Cs2CdNiF6 in Fm-3m, cubic, neutral vacant F site (Vac_F), 30-atom cell by PBEsol+DMFT (remark: not the ground state) => largest lasting moment of a d shell in the paramagnet 1.942 μB, largest instantaneous moment of a d shell 1.958 μB
Cs2NaLaBr2Cl4 in I4/mmm, tetragonal by DFT (PBEsol) (remark: doubtful: the cell and its end members may not have kept one structure) => energy of mixing from Cs2NaLaCl6 and Cs2NaLaBr6 in the I4/mmm structure 1.673 meV/atom
Zr2Pd2Cu2GaAl in P-4m2, neutral Pd-on-Ga antisite, 32-atom cell by DFT (r2SCAN) => mean outward shift of the defect site's first shell of neighbours 0.071 Å, largest shift of a host atom 0.102 Å
TaRu2Rh in P4/mmm, tetragonal by DFT (r2SCAN) => lattice constant a 3.853 Å, lattice constant c 3.899 Å
Al6As5Sb in C222, orthorhombic by DD-PBE0 => calculated widest gap near the Fermi level 1.799 eV, calculated gap between filled and empty levels 1.799 eV
BaPt2As2 in I4/mmm by vdW-DF-cx => density of states within about 0.4 eV of the Fermi level 0.458 states/eV per atom
MgIn2 in I4/mmm, tetragonal, Pb dopant on a Mg site (Pb_Mg), 1 in 9 by DFT-LDA => density of states within about 0.4 eV of the Fermi level 0.431 states/eV per atom
In3AlPAs3 in Pm, monoclinic, Sn dopant on an Al site (Sn_Al), 1 in 4 by DFT (r2SCAN) (remark: doubtful) => substitution energy 1.61 eV
EuZnAl3 in F222 by vdW-DF-cx+U+SOC => density of states within about 0.4 eV of the Fermi level 0.276 states/eV per atom, largest spin moment on one atom 6.682 μB, largest orbital moment on one atom, in size 0.056 μB
Ba2Pb in Pnma, (001) surface, 5.3 Å film by r2SCAN+rVV10 => work function 1.96 eV
CeZn2Al2(100) surface in I4/mmm, tetragonal, 4.2 Å film by DFT (r2SCAN) => density of states within about 0.2 eV of the Fermi level 0.600 states/eV per atom, spin polarisation near the Fermi level -15.73 %, largest spin moment on one atom 1.076 μB
TiVO4 in Pmc21, orthorhombic by DFT (r2SCAN) => calculated band gap 0.15 eV
Cd4Pt4SiGe3 in Pm, monoclinic by r2SCAN+rVV10 => density of states within about 0.4 eV of the Fermi level 0.305 states/eV per atom
LaRhCoAs2 in P4/nmm, tetragonal by DFT (PBEsol) => bulk modulus 151 GPa
Nb2AlC MAX phase in P63/mmc, Pt substituting for Nb, 1 in 16 by hybrid DFT (HSE06) => substitution energy 2.13 eV
Y8CoIn3 in P63mc, hexagonal, neutral vacant Y site (Vac_Y) (site 4 of 4), 24-atom cell, from the pure elements by DFT (r2SCAN) => formation energy 2.31 eV
Hf3AlN in Cmcm, orthorhombic, Mo dopant on a Hf site (Mo_Hf) (14-fold site), 1 in 18 by MS0 => density of states within about 0.4 eV of the Fermi level 0.493 states/eV per atom
triclinic BiNbO4, Ce dopant on a Nb site (Ce_Nb) (site 2 of 2), 1 in 4 by DFT (r2SCAN) => substitution energy 0.81 eV
V2MoCr in Fm-3m, cubic by MACE-MPA-0 (machine-learned potential) => shear modulus (Hill average) 67.72 GPa, Young's modulus (Hill average) 186.1 GPa, elastic constant C11 420.8 GPa, elastic constant C12 159.2 GPa, elastic constant C44 42.15 GPa, Poisson's ratio (Hill average) 0.374
CoPdSb2(10-10) surface in P-3m1, trigonal, 13.7 Å film by HISS => work function 4.83 eV
Al6N2P3As in Cm, monoclinic, Zn dopant on an Al site (Zn_Al) (site 6 of 6), 1 in 18 by hybrid DFT (HSE06) => substitution energy 1.71 eV
BaAuGe in P213, Al substituting for Ge, 1 in 8 by hybrid DFT (HSE06) => density of states within about 0.4 eV of the Fermi level 0.385 states/eV per atom
V6Cr7 in R-3m by HISS => density of states within about 0.4 eV of the Fermi level 0.537 states/eV per atom
LaBr2 in R3m, sheet, 4 layers by rev-vdW-DF2 => mean distance to the nearest neighbour 3.041 Å, height between the outermost atoms 24.61 Å, mean spacing of the layers 6.920 Å
Cd5Se3Te2(100) surface in I-4m2, tetragonal, 8.8 Å film by rMS-RPBEl => ionization energy 5.34 eV
Ba2MgF6 in P-3m1, trigonal by DFT (PBEsol) => elastic Debye temperature 359.6 K
Sc5Ag4Al in P4/mmm, (110) surface, 7.2 Å film by hybrid DFT (HSE06) => calculated band gap 0.00 eV
BaSrCaAg3O6 in Cm, monoclinic by LAK => density of states within about 0.4 eV of the Fermi level 0.155 states/eV per atom
La3RuTe in C2/m, monoclinic by PET-OMat-S (machine-learned potential) => formation energy -0.73 eV per atom
Pt2In3 in P-3m1, trigonal, Bi dopant on an In site (Bi_In) (6-fold site), 1 in 18 by DFT (PBEsol) => substitution energy 1.24 eV
CaV2O5 in Pmmn, orthorhombic by hybrid DFT (HSE06) (remark: doubtful) => calculated widest gap near the Fermi level 3.261 eV
BaPbI in R-3m, sheet, 1 layer by SevenNet-l3i5+D3(BJ) (machine-learned potential) => formation energy -1.19 eV per atom